First-principles data

crystal  space group  system  theory  remark  result  observed
YTl2GaI6  R3  neutral Ga-on-Tl antisite (site 1 of 2), 30-atom cell  hybrid DFT (HSE06)  -  calculated widest gap near the Fermi level 3.298 eV; calculated gap between filled and empty levels 3.298 eV  -
sellaite (MgF2)  -  point defect O_F, 6.25% O doping  evGW0@r2SCAN  -  calculated widest gap near the Fermi level 7.903 eV; calculated gap between filled and empty levels 7.903 eV  undoped MgF2 (P42/mnm): band gap = 12.2 eV
triclinic Pb3SnS4  P-1, #2  point defect V_S⁰ (next to 4 Pb and 2 Sn), supercell of 32 atoms  TPSSh  -  calculated widest gap near the Fermi level 0.571 eV; calculated gap between filled and empty levels 0.571 eV  -
orthorhombic Rb2Ni3S4  Fmmm, #69  point defect S_Ni⁰ (site 2 of 2), supercell of 36 atoms  hybrid DFT (HSE06)  -  calculated widest gap near the Fermi level 2.279 eV; calculated gap between filled and empty levels 2.279 eV  -
trigonal Hf3Zr2S6Se4  P3m1, #156  -  HSE06+D3(BJ)  -  calculated widest gap near the Fermi level 0.875 eV; calculated gap between filled and empty levels 0.875 eV  -
rhombohedral BiFeO3  -  point defect Si_Fe, sublattice concentration 1/6  HISS  doubtful  calculated widest gap near the Fermi level 2.489 eV  -
ilmenite-type ZnSiO3  R-3, #148  -  PBEsol+D3  -  calculated widest gap near the Fermi level 3.887 eV; calculated gap between filled and empty levels 3.887 eV  -
alpha-PbO2  -  point defect Fe_Pb, 12.5% Fe doping  hybrid DFT (HSE06)  -  calculated widest gap near the Fermi level 0.556 eV; calculated gap between filled and empty levels 0.556 eV; net spin moment of the cell 4 μB; largest spin moment on one atom 3.496 μB  undoped PbO2 (β, P42/mnm): optical gap = 1.7 eV
monoclinic CsRb3Cd2Sn2  Pm, #6  -  hybrid DFT (HSE06)  -  calculated widest gap near the Fermi level 0.576 eV; calculated gap between filled and empty levels 0.576 eV  -
orthorhombic Al4ZrTiO10  Amm2, #38  point defect V_Al⁰ (site 1 of 2), supercell of 48 atoms  HISS  -  calculated widest gap near the Fermi level 3.587 eV; calculated gap between filled and empty levels 3.587 eV; net spin moment of the cell 3 μB; largest spin moment on one atom 0.801 μB  -
monoclinic ZrS3  P21/m, #11  point defect In_Zr, sublattice concentration 1/8  M05  -  calculated widest gap near the Fermi level 1.269 eV; net spin moment of the cell 1 μB; largest spin moment on one atom 0.162 μB  undoped ZrS3 (ZrSe3 type, P21/m): optical gap = 2.2 eV (optical absorption)
Y2CI2  P-3m1  -  HSE06+D3(BJ)  -  calculated widest gap near the Fermi level 1.185 eV; calculated gap between filled and empty levels 1.185 eV  -
InGaPSb  P3m1  Sn substituting for P, 1 in 9  hybrid DFT (HSE06)  -  calculated widest gap near the Fermi level 0.540 eV; calculated gap between filled and empty levels 0.000 eV  -
monoclinic BaAl4O7  C2/c, #15  point defect V_O⁰ (site 3 of 4), supercell of 48 atoms  WC  -  calculated widest gap near the Fermi level 3.196 eV; calculated gap between filled and empty levels 3.196 eV  -
orthorhombic Ca2SnO4  Pbam, #55  point defect Zr_Ca, sublattice concentration 1/8  hybrid DFT (HSE06)  -  calculated widest gap near the Fermi level 2.300 eV; calculated gap between filled and empty levels 1.574 eV  undoped Ca2SnO4 (Pbam): band gap = 5.05 eV
trigonal Mg2Cd2S3Se  P3m1, #156  point defect Hg_Cd (next to 1 S and 3 Se), sublattice concentration 1/8  hybrid DFT (HSE06)  -  calculated widest gap near the Fermi level 2.142 eV; calculated gap between filled and empty levels 2.142 eV  -